Simulation summary

| formula | space group | functional | remark | ΔHf [eV/atom] |
|---|---|---|---|---|
| Sc2HfO5 | Cmc2_1, #36 | GGA-PBE | - | -3.62 |
| aluminate sodalite Cd4Al6O12S | - | r2SCAN meta-GGA | doubtful: it includes the strain energy of another functional's geometry | -2.60 |